Formula & Symmetry & Theory & Result \\
\hline
Na4NiTeO6 & #2 & r²SCAN+U & effective density of states at the valence band edge at 300 K 8.5e+20 cm^-3; energy offset ΔE to the next same-spin valence band 0.00 eV; absolute energy difference between the majority- and minority-spin VBMs 0.49 eV \\
AgZn5Ga2 & I4/mmm & r²SCAN & worst-axis ρ0λ 10.6 ×10⁻¹⁶ Ω m² \\
CaAgF4 & #88 & HSE06 & theoretical energy band gap 3.03 eV \\
Sc4IrAu3 & #123 & r²SCAN & scandium 3d density of states at the Fermi energy per eV per scandium atom 0.68; iridium 5d density of states at the Fermi energy per eV per iridium atom 0.67; gold 5d density of states at the Fermi energy per eV per gold atom 0.11 \\
Ti5Te & #189 & r²SCAN & average volume of titanium atoms by Bader partitioning 15.7 Å^3; average volume of tellurium atoms by Bader partitioning 27.3 Å^3 \\
Ir2HfGa & #123 & r²SCAN & worst-axis ρ0λ 36.3 ×10⁻¹⁶ Ω m² \\
BaCaF5 & Pmmm & r²SCAN & normalized volume derivative of the magnetic moment, (V/M)(dM/dV) 0.05; bulk modulus (K) 69.1 GPa \\
Zn2SiAs3 & #44 & r²SCAN & rigidity modulus 36.2 GPa; Young's modulus E 92.8 GPa; Poisson's ratio ν 0.28; mass density 4.93 g/cm3; bulk modulus (K) 70.4 GPa; universal anisotropy index A^U 0.82 \\
KTi4Cl11 & #1 & r²SCAN+U & a-axis electron effective mass 0.89 m_0 \\
Sr3Ag2Fe2O5S2 & #139 & r²SCAN & energy above the hull (EAH) 27 meV per atom; cohesive energy 4.83 eV/atom; mass density 5.64 g/cm3 \\
Na2MnNpSe4 & P2/m & r²SCAN & magnitude of the Mn spin magnetic moment with spin-orbit coupling 4.45 Bohr magnetons; magnitude of the Np spin magnetic moment with spin-orbit coupling 2.89 Bohr magnetons \\
CrAu3 & P63/mmc & r²SCAN & mean atomic volume 17.1 Å³/atom \\
YTa(PO4)2(SO4) & #9 & r²SCAN & conduction-band effective mass 5.20 m_0 \\
MgIn2GeO6 & #146 & r²SCAN & energy spacing of the two uppermost valence bands 0.00 eV \\
CaFe2Cl6 & #12 & r²SCAN+U+rVV10 & hole density-of-states effective mass 5.9 m_0; effective density of states at the valence band edge at 300 K 3.6e+20 cm^-3; energy offset ΔE to the next same-spin valence band 0.14 eV \\
Fr2In3 & #139 & r²SCAN & average volume of francium atoms by Bader partitioning 46.8 Å^3; average volume of indium atoms by Bader partitioning 39.2 Å^3 \\